Computed values

HSE06 run on near-interfacial V_O in an amorphous La₂O₃/SiO₂ bilayer, both layers amorphous, 2.2 Å into the amorphous La₂O₃ from interface 2, site bonded to 4 La, EF at the VBM of amorphous La₂O₃, vs. O₂ molecules (remark: one site in one model; not checked against measurements) finished: formation energy of the defect with charge q = 0 = 6.32 eV
r2SCAN run on Ge vacancy near the GeO₂/Ge(001) interface, 0.1 Å into the amorphous GeO2 from interface 2, at a site bonded to 1 Ge + 3 O, Fermi level at the VBM of Ge, against Ge (remark: one site in one model; includes a wider rearrangement of the stack; not converged with the cell's size; not checked against measurements) finished: formation energy of the defect with charge q = +2 = 1.66 eV
rev-vdW-DF2 run on adsorbed CF₃C(O)O on Ir(100) (remark: this method missed its lab check) finished: formation energy referenced to gas-phase H₂O, CH₄, HF and H₂ = 3.63 eV
r2SCAN run on an O vacancy near the interface of amorphous La2O3 on amorphous HfO2, 5.4 Å into the amorphous HfO2 from interface 1, at a site bonded to 3 Hf, Fermi level at the VBM of amorphous La2O3, against O2 molecules (remark: one site in one model; not checked against measurements) finished: formation energy of the defect with charge q = 0 = 6.24 eV, formation energy of the defect with charge q = -2 = 13.12 eV
optB88-vdW//rev-vdW-DF2 run on SiH₂CH₃ adsorbed on the Si-terminated (011) surface of MnP-type RhSi (axes b < a < c) with 12.6 Si per nm² adsorbed beforehand, simulation cell of 1.58 nm² in the surface plane (remark: the same calculation in rev-vdW-DF2 missed its lab check on clean surfaces; the search may have missed a lower arrangement of the layer) finished: formation energy (gas-phase references: CH₄, SiH₄, H₂) = -0.55 eV, coverage-induced change in adsorption energy from the clean surface (positive if weaker) = 0.38 eV
r2SCAN run on O vacancy near the a-Al₂O₃/ZnO(11-20) interface, 1.7 Å inside amorphous Al₂O₃ from interface 1, site coordinated by 3 Al, Fermi level at the valence band maximum of ZnO, relative to O₂ molecules (remark: one site in one model; a nearby site is lower; a lower state of another sort isn't counted; a lower structure may be missing; not checked against measurements) finished: formation energy of the defect with charge q = +2 = 1.83 eV
HSE06 run on gallium vacancy in the vicinity of the interface between a pseudomorphic In₀.₅Ga₀.₅As layer and InP(001), 2.3 Å into the In0.5Ga0.5As from interface 1, at a site bonded to 4 As, Fermi level at the VBM of In0.5Ga0.5As, against α-Ga (remark: one site in one model; the defect moves or rebonds away from this site; not converged with the cell's size; a hybrid's energy for a metal is a doubtful reference; not checked against measurements) finished: formation energy of the defect with charge q = +1 = 2.69 eV, formation energy of the defect with charge q = 0 = 3.36 eV, formation energy of the defect with charge q = -1 = 4.09 eV
r2SCAN+rVV10//rev-vdW-DF2 run on Zr(cyclo[CCHCHCHCH])CpCl2 adsorbed on Si-terminated ZrSi2(021) (axes c < a < b) (remark: the same calculation in rev-vdW-DF2 missed its lab check) finished: E_f (vs. Zr(s), CH₄(g), HCl(g), H₂(g)) = 6.09 eV
rev-vdW-DF2 run on SiH₃(ads) on Cl-precovered Rh(211) with an Cl areal density of 5.6 × 10^14 cm⁻², simulation cell of 1.07 nm² in the surface plane (remark: this method missed its lab check on clean surfaces; an adsorbed state may be short-lived) finished: formation energy ΔEf with respect to gaseous SiH₄ and H₂ = -2.09 eV
RPBE//rev-vdW-DF2 run on H atom adsorbed on Ru(0001) at an I precoverage of 4.9 nm⁻², simulation cell of 1.02 nm² in the surface plane (remark: the same calculation in rev-vdW-DF2 missed its lab check on clean surfaces) finished: formation energy referenced to gas-phase H₂ = -0.18 eV, coverage-induced change in adsorption energy from the clean surface (positive if weaker) = 0.29 eV
r2SCAN+rVV10//rev-vdW-DF2 run on CNH on the Al/Cu-terminated η2-CuAl(001) surface, with a the longest and b the shortest cell axis (remark: the same calculation in rev-vdW-DF2 missed its lab check) finished: formation energy (gas-phase references: CH₄, NH₃, H₂) = 2.61 eV
RPBE//rev-vdW-DF2 run on SiHCl₂ on Si-terminated Mo₃Si(110) with 8.9 Cl atoms per nm² preadsorbed, simulation cell of 1.35 nm² in the surface plane (remark: the same calculation in rev-vdW-DF2 missed its lab check on clean surfaces; the layer rearranges into a higher form than its reference, and a lower one may exist) finished: formation energy (gas-phase references: HCl, SiH₄, H₂) = 0.98 eV, coverage-induced change in adsorption energy from the clean surface (positive if weaker) = 3.00 eV
rev-vdW-DF2 run on CH₂C(CH₂)NCHCHN on the Al-terminated (100) surface of NiAl (remark: this method missed its lab check) finished: formation energy (gas-phase references: CH₄, NH₃, H₂) = 3.18 eV
RPBE//rev-vdW-DF2 run on single H atom bound to the Al/Ir-terminated IrAl(110) slab already carrying 15.6 extra Ir adatoms per nm², simulation cell of 1.02 nm² in the surface plane (remark: the same calculation in rev-vdW-DF2 missed its lab check on clean surfaces) finished: formation energy referenced to gas-phase H₂ = -0.53 eV, coverage-induced change in adsorption energy from the clean surface (positive if weaker) = -0.02 eV
r2SCAN run on O interstitial defect in the vicinity of the monoclinic HfO₂(001)/a-SiO₂ interface, 6.3 Å into the monoclinic HfO2 from interface 1, bonded to 3 Hf + 1 O at charge +2, bonded to 3 Hf at charge -2, Fermi level at the VBM of monoclinic HfO2, against O2 molecules (remark: one site in one model; the defect moves or rebonds away from this site; its depth differs with its charge; not checked against measurements) finished: formation energy of the defect with charge q = -2 = 4.49 eV
HISS run on V_C near the interface of SiO₂ on the 4H polytype of SiC, (11-20) face, 2.3 Å into the 4H-SiC from interface 1, at a site bonded to 4 Si, Fermi level at the VBM of 4H-SiC, against graphite (remark: one site in one model; not checked against measurements) finished: formation energy of the defect with charge q = +2 = 1.38 eV